Relaxed structures from a DFT study of these cases:
- bulk wurtzite Zn0.67Mg0.33O; ordered alloy with zigzag chains of the rarer cation, stress-free
- bulk hcp Zr; stress-free
- a shorted capacitor of wurtzite Zn0.67Mg0.33O (0001) between Zr(0001) electrodes; 8 cation planes thick, ordered alloy with zigzag chains of the rarer cation, hcp Zr strained to fit the film, single domain

They can include metastable forms, forms that only their symmetry keeps from distorting, and reference structures, such as a clean host or a free molecule. Many lattices were held, and may come from another functional. Learned potentials proposed many of the starting structures, and made any amorphous part.

A periodic stack of film and electrode (8 Mg, 24 O, 16 Zn and 12 Zr atoms), relaxed in r2SCAN+rVV10 with its third lattice vector free:
60
Lattice="5.6074 0 0 -2.8037 4.8578 0 -0.5118 -0.1809 30.3162" pbc="T T T"
Mg 0.029 0.199 0.028
O 2.787 1.594 1.857
O -0.024 3.243 1.867
O -2.807 4.843 1.945
Zn -0.962 1.627 2.538
Zn 1.847 3.206 2.504
Mg 1.872 -0.013 2.555
O 1.841 -0.009 4.507
O -0.954 1.607 4.494
O 1.851 3.232 4.475
Mg -0.03 -0.012 5.126
Zn 2.781 1.619 5.129
Zn -0.013 3.226 5.129
O -0.004 -0.008 7.085
O 2.793 1.614 7.093
O -0.01 3.233 7.093
Mg 1.864 -0.005 7.702
Zn -0.944 1.61 7.727
Zn 1.859 3.233 7.732
O 1.847 -0.006 9.654
O -0.941 1.604 9.7
O 1.862 3.239 9.704
Mg 0.005 -0.007 10.317
Zn 2.785 1.596 10.312
Zn -0.022 3.248 10.312
O 0.037 0.001 12.283
O 2.77 1.587 12.284
O -0.035 3.268 12.283
Zn 1.855 3.241 12.842
Zn -0.949 1.617 12.85
Mg 1.87 -0.001 13.014
O -0.999 1.598 14.808
O 1.805 3.275 14.799
O 1.829 0.006 15.033
Mg -0.111 0.006 15.525
Zn 2.776 1.757 15.59
Zn -0.022 3.117 15.592
Mg 2.321 0.008 17.52
Zn 0.66 2.133 17.872
Zn 3.439 2.761 17.87
O 3.046 0.004 19.386
Zr 5.106 -0.005 19.794
Zr 2.355 1.765 20.23
Zr -0.442 3.091 20.231
O 4.207 1.499 21.503
O 1.401 3.357 21.5
Zr 0.45 1.637 22.806
Zr 3.247 3.225 22.792
Zr 3.292 0.001 22.864
Zr -0.427 0.025 25.359
Zr 2.362 1.593 25.355
Zr -0.506 3.232 25.354
O 1.416 -0.001 26.667
O -1.388 1.61 26.66
Zr 3.279 -0.056 27.958
Zr 0.49 1.637 27.982
Zr -2.346 3.202 27.972
O 1.522 3.391 29.234
Zn 2.153 1.214 30.206
Zn -0.669 2.89 30.218
